With r2SCAN+rVV10, we obtain for rock-salt TlBr in Fm-3m a Tl–Br nearest-neighbor distance of 3.30 Å.

With r²SCAN, we obtain for Sr2RhSi in Amm2, no. 38 a Rh–Si nearest-neighbor distance of 2.33 Å, a Sr–Rh nearest-neighbor distance of 3.17 Å and a Sr–Si nearest-neighbor distance of 3.19 Å.

With r²SCAN, we obtain for MgVRh4Ga2 in P4/mmm, no. 123 a Rh–Ga nearest-neighbor distance of 2.59 Å, a V–Rh nearest-neighbor distance of 2.59 Å and a Mg–Rh nearest-neighbor distance of 2.64 Å.

Calculations on Sc3O3N in P21/m with r²SCAN yield a Sc–O nearest-neighbor distance of 2.00 Å and a Sc–N nearest-neighbor distance of 2.16 Å.

Calculations on formic acid (CH2O2) with r2SCAN+rVV10 yield a H–O nearest-neighbor distance of 1.03 Å, a C–H nearest-neighbor distance of 1.09 Å and a C–O nearest-neighbor distance of 1.23 Å.

Calculations on rubidium zinc phosphate (RbZnPO4) in P21, no. 4 with r²SCAN yield a P–O nearest-neighbor distance of 1.53 Å, a Zn–O nearest-neighbor distance of 1.92 Å and a Rb–O nearest-neighbor distance of 2.83 Å.

Calculations on K3Cr(PO4)2 in C2/m, no. 12 with r2SCAN+U yield a P–O nearest-neighbor distance of 1.52 Å, a Cr–O nearest-neighbor distance of 2.00 Å and a K–O nearest-neighbor distance of 2.64 Å.

With r2SCAN+rVV10, we obtain for Tl3Ca2CeSe6 in C2/m, no. 12 a Ce–Se nearest-neighbor distance of 2.85 Å, a Ca–Se nearest-neighbor distance of 2.95 Å and a Tl–Se nearest-neighbor distance of 3.19 Å.